Calculated properties

tungsten diffusing through bulk iridium | DFT (r2SCAN) (remark: this method missed its lab check) | E_m(W_Ir–V_Ir) 3.29 eV